When single Li atom on freestanding pristine monolayer PtS2 in the 1T phase (at the saddle point for penetration through the sheet) is calculated with r2SCAN+rVV10, the sheet deformation energy is 3.00 eV.
When the reaction Hf(NMe2)4 → HfC8H24N4(H)* (in which the surface's O-H bond parts, with what it took from the surface in brackets; Hf(NMe2)4 = tetrakis(dimethylamido)hafnium) at a full inhibitor layer of methanethiol (bound by MeSH + OH* → CH3S* + H2O; 3.3 per nm²), less one molecule per cell, on non-crystalline HfO2 with 6.7 surface OH groups per square nanometer (1.19 nm² periodic slab model) is calculated with rev-vdW-DF2//r2SCAN+rVV10 (remark: not checked against measurements; one patch of a glass that a learned potential made), the energy of the adsorbed products relative to the separated reactants is -1.70 eV.
When the point defect Li_Zn in InGaZnO4 (P2/m) (cations ordered, energetically most favourable configuration at each charge) is calculated with HSEsol (remark: the supercell may bias an open shell's anisotropy; not checked against measurements), the strain derivative of the defect formation energy, dE_f/dε, for biaxial tension in the (001) plane, q = +1, EF at the VBM is 48 meV/% and the slope of defect formation energy vs. tensile strain, uniaxial stress along [100], charge +1, Fermi level at the valence band edge is 1 meV/%.
We ran r2SCAN+rVV10//rev-vdW-DF2 on cyclo[CH2CH2CH2CH2CH2CH]* → cyclo[CH2CH2CH2CH2CHCH]* + H* on Ir(211) (remark: not checked against measurements) and found that its reaction energy with each species adsorbed separately is -0.88 eV.
We ran rev-vdW-DF2//r2SCAN+rVV10 on the etch step (*Ge)2(*GeH)GeF + HF(g) + NH3(g) → (*Ge)2GeF2 + *GeH2 + NH3(g) (HF breaking the Ge-Ge dimer bond, with NH3 as the proton's relay) on H-terminated Ge(100)-(2×1) (one H per dimer atom) (lateral cell size: 1.28 nm²) (remark: not checked against measurements) and found that its total adsorption energy of the two co-adsorbed reactants (negative for exothermic adsorption) is -1.06 eV, its reaction energy from separated reactants to separated products is -0.54 eV, its reaction energy from separated reactants to adsorbed products is -0.79 eV and its desorption energy of the gas-phase product is 0.26 eV.
When an H on metal at an O vacancy holding one H (charge +1) in amorphous Ga2O3 is calculated with LAK on r2SCAN geometries (remark: such values missed their lab check, which had only other elements; a learned potential made the glass; some sites include a lasting rearrangement of the glass), the ²H C_Q magnitude (mean of 12 sites) is 0.076 MHz, the lower end of the range of ²H C_Q magnitudes at 12 sites is 0.053 MHz, the magnitude of the ²H NQCC C_Q, highest of 12 sites is 0.088 MHz, the site-to-site variation in the absolute ²H quadrupole coupling constant C_Q (1σ, 12 sites) is 0.010 MHz, the size of the quadrupole coupling C_Q of ²H (mean over the 4 sites where it's bonded to 1 Ga) is 0.080 MHz and the size of the quadrupole coupling C_Q of ²H (mean over the 7 sites where it's bonded to 2 Ga) is 0.075 MHz.
We ran HSE06 on r2SCAN geometries on an In atom (bonded to 5 O; to 6 O without the defect; 3.09 Å from the defect) at interstitial H (charge +1; as a hydroxyl; nearest metals In at 2.5 Å, In at 2.8 Å, In at 2.9 Å, In at 3.1 Å and In at 3.1 Å) in amorphous In-Ga-Zn-O (In:Ga:Zn = 3:1:1) (remark: such values missed their lab check, which had only other elements; a learned potential made the glass) and found that its C_Q(¹¹⁵In) is 131 MHz.
When polar orthorhombic (Pca21) HfO2 with Ce on 6.25% of the cation sites (clamped to the polar phase's (111) plane at 0% biaxial strain, in its own lowest orientation, one quasi-random Hf30Ce2O64 cell) is calculated with r²SCAN (remark: not checked against measurements), the smallest of the three pseudocubic lattice parameters is 5.063 Å, the middle pseudocubic lattice parameter is 5.093 Å and the longest edge of the pseudocubic cell is 5.264 Å.
When an O atom (bonded to 3 Ga; 2.87 Å from the defect) at an O vacancy holding two H (charge +2; as one H on metal and a hydroxyl; the missing O was bonded to 2 In and 1 Ga; nearest metals Ga at 1.9 Å, In at 2.3 Å, In at 2.3 Å, Ga at 3.6 Å and In at 3.7 Å) in amorphous In-Ga-O with In:Ga = 1:1 is calculated with LAK on r2SCAN geometries (remark: such values missed their lab check; a learned potential made the glass), the ¹⁷O QCC (C_Q) is 5.47 MHz.
When Si-terminated TaSi2(10-12) with one Ta atom 0.8 Å below the surface replaced by B (B displaced from the lattice site after relaxation) is calculated with RPBE on rescaled rev-vdW-DF2 geometries (remark: the same calculation in rev-vdW-DF2 missed its lab check on pure metals; a host atom moved far off its site; metastable, as the impurity lies lower away from the site), the energy change on replacing one tantalum atom with boron drawn from gaseous BH3 less 3/2 H2, the removed atom going to solid tantalum is 2.29 eV.
We ran harmonic transition-state theory on rev-vdW-DF2 on the reaction SiN(CH3)2* + H* → HN(CH3)2* + Si* on Ni-terminated δ-Ni2Si(100) (axes b < a < c) (remark: this method missed its lab check on barriers) and found that its log10 of the site-normalized forward rate constant in s⁻¹ at unit coverages, 200 °C is -4.0, its log10 of the site-normalized forward rate constant in s⁻¹ at unit coverages, 300 °C is -1.0 and its log10 of the site-normalized forward rate constant in s⁻¹ at unit coverages, 400 °C is 1.0.
When an inhibitor layer of pyrrole (bound by pyrrole + OH* → C4H4N* + H2O) on amorphous Al2O3 with 7.2 OH per nm² (1.11 nm² cell) is calculated with optB88-vdW//r2SCAN+rVV10 (remark: r2SCAN+rVV10 missed its lab check on layers' densities and losses; one patch of a glass that a learned potential made; sensitive to the site; the slab has a lower form; this layer may not form), the stepwise reaction energy per added molecule for a coverage increase from 0 to 0.9 molecules/nm² is 0.05 eV, the stepwise reaction energy per added molecule for a coverage increase from 0.9 to 1.8 molecules/nm² is 0.10 eV, the stepwise reaction energy per added molecule for a coverage increase from 1.8 to 2.7 molecules/nm² is 0.21 eV and the stepwise reaction energy per added molecule for a coverage increase from 2.7 to 3.6 molecules/nm² is 0.73 eV.
We ran ωB97M-V//r2SCAN+rVV10 with a CCSD(T) cluster correction on the reaction GeH4(g) + H* → GeH3* + H2(g) (exchange with a surface group; the molecule's Ge atom gives one of its own H atoms to the leaving group, and takes the surface's) at a surface Ge atom next to Ge on Si(001)-(2×1):H (2.36 nm² simulation cell) (remark: not checked against measurements) and found that its precursor-state adsorption energy before reaction (negative = bound) is -0.25 eV, its reaction energy from separated reactants to separated products is -0.44 eV, its reaction energy from separated reactants to adsorbed products, before desorption is -0.48 eV and its desorption energy of the gaseous product is 0.04 eV.
We ran r²SCAN on Sn at the Σ9 (114)[1-10] symmetric tilt grain boundary in bcc Mo (one solute atom per 0.84 nm²) (remark: not checked against measurements) and found that its E(solute at its as-cleaved free-surface site) − E(solute on a substitutional site in bulk Mo) is -2.52 eV.
We ran GGA-PBEsol on tin cluster containing 3 atoms on alpha-cristobalite SiO2(101), single silanol density 4.9 per nm² (most stable configuration found, no reaction with the surface) (remark: the same calculation in r2SCAN+rVV10 missed its lab check; may include a change of the surface itself) and found that its −E_form per atom of the adsorbed cluster, relative to isolated adatoms (positive = stable) is 1.42 eV and its reaction energy for cluster(N) → cluster(N−1) + isolated adatom, all adsorbed is 2.47 eV.
We ran CCSD(T)//ωB97X-D3(BJ) on the gas-phase dissociative ionization e⁻ + SiCl2(NCO) → SiCl2⁺ + NCO + 2 e⁻ (remark: not checked against measurements) and found that its thermochemical threshold at 0 K is 12.76 eV.
When decomposition of adsorbed CHCCCHCHC to adsorbed CCHCHC and adsorbed CHC on the Rh(211) surface is calculated with RPBE//rev-vdW-DF2 (remark: not checked against measurements), the reaction energy with each species adsorbed separately is -0.48 eV.
We ran r²SCAN on an In atom (bonded to 5 O; 2.64 Å from the defect) at an O vacancy holding one H (charge -1; as H on metal; the missing O was bonded to 1 In, 1 Ga and 1 Zn; nearest metals In at 2.2 Å, In at 2.6 Å, Ga at 3.3 Å, Zn at 3.6 Å and Ga at 3.8 Å) in amorphous In-Ga-Zn oxide (In:Ga:Zn = 2:1:1) (remark: such values missed their lab check, which had only other elements; a learned potential made the glass; it may ionize in a larger cell; metals trap two of the electrons, and in HSE06 such forms are almost never as stable as charge +1; includes a lasting rearrangement of the glass) and found that its C_Q(¹¹⁵In) is -245 MHz and its electric field gradient asymmetry parameter is 0.56.
We ran transition-state theory on CCSD(T)//PBE0-D3(BJ) with Lindemann falloff on the gas-phase reaction CH3N(CH3)CH2CHNCH3 → HN(CH3)2 + CH2CHNCH2 (remark: the same calculation in ωB97M-V missed its lab check on main-group rates) and found that its lg(k/s⁻¹) at 300 °C in 100 Pa of N2 is -15.7.
We ran LAK on Al on Si's site in a stack of amorphous SiO2 between W(110) electrodes with 1.8 more O per nm² (9.5 Å from the electrode's outer plane at interface 1, in the amorphous SiO2, at a site bonded to 4 O, 8.8×10¹³ per cm²) (remark: one site in one model; unstable Bader basins) and found that its change in the electrode's Bader electron count caused by the defect is -0.40 and its QTAIM atomic charge of Al is 2.60 e.
We ran scalar-relativistic r2SCAN on a free pair of neutral beryllium and mercury atoms (collision: head-on, energy: CM frame, electronic state: lowest found) (remark: not checked against measurements) and found that its minimum interatomic separation R_min in a collision at 1000 eV is 0.4003 Å and its minimum interatomic separation R_min in a collision at 3000 eV is 0.256 Å.
We ran HSE06 on r2SCAN geometries on an O atom (neighbours Ga at 1.82 Å (which has 5 O), Zn at 2.00 Å (5 O), In at 2.14 Å (6 O); 8.02 Å from the defect) with the most spin in its sphere at interstitial H (charge 0; as H on metal; nearest metals Ga at 1.8 Å, In at 2.0 Å, Zn at 2.4 Å, In at 2.5 Å and Ga at 2.8 Å) in amorphous In-Ga-Zn-O (In:Ga:Zn = 3:2:1) (remark: a learned potential made the glass; the structure isn't a minimum in HSE06; this form is never the stable one in HSE06) and found that its l = 0 component of the spin population in the atom's PAW augmentation sphere is 0.003 electrons and its p-orbital spin population in the atom's PAW sphere is 0.128 electrons.
When Ag diffusion by exchange with a vacancy in TaN (P-6m2) (N-site substitutional–vacancy pair, vacancy also on the N site) is calculated with r²SCAN, the QB(Ag, TS) from Bader charge analysis is -0.69 e, the Ag magnetic moment at the saddle point is 0.0 μ_B, the V_rel (saddle point) is 18.7 Å^3, the shortest Ag–N separation in the transition-state geometry is 2.10 Å and the shortest Ag–Ta separation in the transition-state geometry is 2.37 Å.
When CH3CH2NHCH3 on Ru(10-15) is calculated with optB88-vdW//rev-vdW-DF2 (remark: the same calculation in rev-vdW-DF2 missed its lab check), the binding energy to the surface (negative if bound) is -1.78 eV and the formation energy (gas-phase references: CH4, NH3, H2) is 0.65 eV.
When an O atom (bonded to 1 In and 3 Zn; 3.63 Å from the defect) at an O vacancy holding one H (charge -1; as H on metal; the missing O was bonded to 1 Ga and 2 Zn; nearest metals Ga at 1.9 Å, Zn at 2.0 Å, Zn at 2.5 Å, Zn at 3.5 Å and Zn at 3.6 Å) in amorphous In-Ga-Zn-O (In:Ga:Zn = 1:1:4) is calculated with r²SCAN (remark: not checked against measurements; a learned potential made the glass; metals trap two of the electrons, and in HSE06 such forms are almost never as stable as charge +1; includes a lasting rearrangement of the glass; without the cell's charged background, about 0.2 eV higher per unit of positive charge; with the core hole its sign may differ), the initial-state oxygen 1s core-electron binding energy minus its mean value in the film without defects is -0.06 eV and the initial-state O 1s core-level shift (CLS) from the same atom's binding energy in the pristine structure is 0.23 eV.
We ran r²SCAN on SiGe (F-43m) with B on 0.926% of the Ge sites (2.2×10²⁰ cm⁻³) (ordered alloy, periodic array of neutral dopants, at the undoped r2SCAN lattice, no spin-orbit coupling) (remark: not checked against measurements) and found that its rms hole–impurity matrix element times supercell volume at momentum transfer 0.38 Å⁻¹, 0.14 eV from the band edge is 45 eV Å³.
We ran LC-ωPBE-D3(BJ)/SMD//B3LYP-D4 on Si–O bond scission in aqueous Si(OSiH3)2(OH)-OSiH3, a molecular model of SiO2, by H2O with the aid of H2SO4 (associative mechanism, 3 additional explicit waters, preformed etchant complex at 1 mol/L) (remark: this method missed its lab check; the change with temperature is unreliable) and found that its per-bond log10 TST rate (rate in s⁻¹) for 1 M preassociated etchant at T = 80 °C is 0.2 and its per-bond log10 TST rate (rate in s⁻¹) for 1 M preassociated etchant at T = 160 °C is 0.6.
We ran r²SCAN on the 11 non-hydroxyl O atoms (those within 4 Å of the defect) at interstitial H (charge +1; as a hydroxyl; nearest metals Zn at 2.2 Å, Zn at 2.3 Å, Zn at 2.4 Å, In at 2.8 Å and In at 2.9 Å) in amorphous In-Ga-Zn oxide (In:Ga:Zn = 5:1:6) (remark: not checked against measurements; a learned potential made the glass; without the cell's charged background, about 0.2 eV higher per unit of positive charge) and found that its initial-state contribution to the mean oxygen 1s binding-energy shift from the same atoms in the absence of the defect is 0.21 eV.
We ran r2SCAN+rVV10//rev-vdW-DF2 on *CH3C(CH2)N + *O → *CH3C(CH)N + *OH on Ni(111) (remark: the same calculation in rev-vdW-DF2 missed its lab check) and found that its activation energy relative to the separately adsorbed reactants is 1.01 eV.
When an extra Mo atom in amorphous SiOₓ with x = 1.5 (charge 0, mean over cells' lowest sites) is calculated with DD-PBE0 on r2SCAN geometries (remark: not checked against measurements; the glass is a bond-switching model), the E_sol (ref. free Mo atom) is -1.63 eV.
When neutral Si–N hydrolysis of Si(NH2)3-NHSi(OH)3 (Si3N4 cluster model) in water (associative reaction in pure water with 3 more waters included explicitly) is calculated with r2SCAN-D4/SMD//B3LYP-D4 (remark: this method missed its lab check; in ωB97M-V/SMD it lies below a neighboring minimum, so is no barrier from that side), the ΔG‡ for H transfer via TS3 measured from the separated reactants at 25 °C is -7.2 kJ mol⁻¹ and the G_rel of the 4th TS (H transfer, 25 °C, zero at separated reactants) is -7.4 kJ mol⁻¹.
We ran GGA-PBEsol on P21/c HfO2 with 3.12% of the cations replaced by Cd, charge-balanced by O vacancies at 1.56% site concentration (fully relaxed Hf31CdO63 supercell, one special quasi-random structure) and found that its mean static dielectric constant at fixed strain is 18.1, its lowest principal static κ at fixed strain is 15.0, its middle eigenvalue of the static dielectric tensor at fixed strain is 18.9 and its ε_max^S (static, largest principal value) is 20.3.